{"compound": "Si–Si bond rupture in aqueous medium with HF as the etching species (silicon represented by the cluster Si(SiH3)2(OH)–SiH3)", "system": "microsolvated with 1 extra H2O, 1 mol·L⁻¹ etchant, associative (via adduct)", "method": "ωB97M-V/SMD//B3LYP-D4", "remark": "this method missed its lab check; a lower path may exist", "thermal contribution to the activation enthalpy (excluding zero-point energy) at 25 °C [kJ/mol]": 0.0}